First-principles data

| Formula | Symmetry | System | Theory | Remark | Result |
|---|---|---|---|---|---|
| CrIr | P4/mmm | - | DFT (r2SCAN) | - | unit cell dimension a 2.652 Å; c 3.664 Å; crystallographic density Dx 15.74 g/cm3; mean nearest-neighbor separation 2.622 Å; avg. distance from Ir to its 12 NNs 2.632 Å |
| tetragonal GaK4Br5 | I4, tetragonal | - | hybrid DFT (HSE06) | - | volume per atom 36.2 Å^3/atom |
| rhombohedral Ga6InP7 | R3m, rhombohedral | - | optB88-vdW | - | volume per atom 21.9 Å^3/atom |
| cubic Pt3Ir | Pm-3m, cubic | - | AM05 | doubtful | average Fermi velocity 3.601 10⁵ m/s |
| rhombohedral ScCdSe2 | R-3m, rhombohedral | - | HISS | - | average DOS within approximately ±0.2 eV of the Fermi level 0.575 states/eV per atom; average Fermi velocity 3.676 10⁵ m/s |
| Sn2GeSi | P-4m2 | - | SOGGA | without LO-TO splitting | highest phonon wavenumber at q = 0 (without LO–TO splitting) 333 1/cm |
| Ba2Cu3S5 | Cmmm | +1% biaxial strain in the (001) plane | DFT (PBEsol) | - | average DOS within approximately ±0.2 eV of the Fermi level 0.347 states/eV per atom; energy relative to the unstrained structure 2.516 meV/atom; mean in-plane stress σ∥ (positive = tensile) 1.758 GPa |
| cubic ZnCuNiMg | F-43m, cubic | external pressure of 5 GPa | DFT (r2SCAN) | - | volume per atom 12.5 Å^3/atom |
| LaSc2NC2 | P-3m1 | - | MACE-MPA-0 (machine-learned potential) | - | single-crystal elastic constant C44 66.52 GPa; Poisson's ratio (Voigt–Reuss–Hill average) 0.286; aggregate compressional wave velocity VP 6.615 km s⁻¹; transverse wave speed cT in a polycrystalline solid 3.623 km s⁻¹; elastic Debye temperature θD 495.1 K |
| CuAl2Se3I | Cm | at 4 GPa | hybrid DFT (HSE06) | - | computed Eg 2.44 eV |
| rhombohedral Ga2In3P4Sb | R3m, rhombohedral | (0001) plane strained biaxially by -0.8% | PET-OMAD-S (machine-learned potential) | - | softest optical mode frequency at q = 0 (negative if unstable) 27.12 1/cm |
| hexagonal AgPd | P-6m2, hexagonal | - | optB88-vdW | - | basal-plane ρλ 8.257 10⁻¹⁶ Ω m²; ρλ product along [001] 13.29 10⁻¹⁶ Ω m² |